Calculated properties

OsIr (space group P4/nmm) / DFT (r2SCAN) / crystal density 22.49 g/cm^3 / energy relative to competing phases 48 meV atom⁻¹ / cohesion energy 7.59 eV atom⁻¹ / DOS at E_F 0.75 per eV per atom
Na2Zr6O6N3 (space group P-31m) / DFT (r2SCAN) / enthalpy of formation -2.60 eV atom⁻¹
AgCuMgSiTe4 (space group I-4), carriers: holes / HSE06 with spin-orbit coupling where it matters, at 300 K / m*_DOS,h (HSE06) 0.44 mₑ
HfAl2 (space group Fd-3m) / DFT (r2SCAN) / atomic volume 17.1 A^3/atom
BaHf6Ta2Sb4S24 (space group P-31m) / r2SCAN, with faces that a learned potential relaxed and DFT didn't / 5 nm particle formation energy from slabs optimized with a machine learning potential rather than DFT -1.187 eV atom⁻¹
TiV2Au2C2 (space group R-3m) / DFT (r2SCAN) / magnetic moment 0.00 Bohr magnetons per atom
ZnAl3SnP5 (space group P1) / DFT (r2SCAN) / incompressibility 83 GPa
Mg3ZnSe4 (space group I-42m), (102) surface / r2SCAN+rVV10 / specific surface energy 0.61 J m⁻²
Hf2B2O7 (space group Pnma) / DFT (r2SCAN) / magnetic moment 0.00 Bohr magnetons per atom
Rb18Ti4O17 (space group P-1) / DFT (r2SCAN) / atomic volume 22.6 A^3/atom
In2SbSe2 (space group P-3m1), (0001) surface / r2SCAN+rVV10 / ionization energy 5.05 eV
Lu2V2Si3O12 (space group I41/acd) / r2SCAN+U+rVV10 / enthalpy of formation -3.18 eV atom⁻¹
Ba5Ge3O (space group P4/ncc), (112) surface / DFT (r2SCAN) (remark: on (112), with the saddle 0.18 eV below the gas) / ΔE‡_diss from NH3(g) (r²SCAN) 0.00 eV
V3NiO (space group Cmcm) / DFT (r2SCAN) / magnetic moment 0.00 Bohr magnetons per atom
LuScMg4Rh4 (space group P4/mmm) / DFT (r2SCAN) / crystal density 7.07 g/cm^3 / energy relative to competing phases 8 meV atom⁻¹ / cohesion energy 4.37 eV atom⁻¹ / DOS at E_F 0.35 per eV per atom
lead(II) sulfide (PbS) (space group Pnma) / HSE06+D3 / enthalpy of formation -0.59 eV atom⁻¹ [experiment: PbS (Fm-3m): formation enthalpy = -100 kJ/mol (298 K)]
LaCeN3 (space group Cmcm), (010) surface / DFT (r2SCAN) / specific surface energy 0.91 J m⁻²
YRh2 (space group P63/mmc) / DFT (r2SCAN) / magnetic moment 0.00 Bohr magnetons per atom
zinc-blende BeS (space group F-43m) / DFT (r2SCAN) / crystal density 2.35 g/cm^3 / energy relative to competing phases -1225 meV atom⁻¹ / cohesion energy 4.59 eV atom⁻¹ [experiment: density = 2.36 g/cm³ (ZnS type), cohesive energy = 824 kJ/mol, or 4.27 eV per atom (heats of formation)]
ScTe2 (space group Immm) / r2SCAN+rVV10 / modulus of elasticity in shear 29 GPa / elastic modulus (E) 74 GPa
CsLi2TaSi4O12 (space group C2) / hybrid DFT (HSE06) / calculated electronic band gap 6.28 eV
BaBeO2 (space group R-3c) / DFT (r2SCAN) / atomic volume 15.2 A^3/atom
La15AuO24 (space group I4/m), (111) surface / DFT (r2SCAN) (remark: perhaps lowered by a distortion) / specific surface energy 0.79 J m⁻²
Mn2FeRh4Sb (space group I41/amd), (103) surface / DFT (r2SCAN) / specific surface energy 1.72 J m⁻²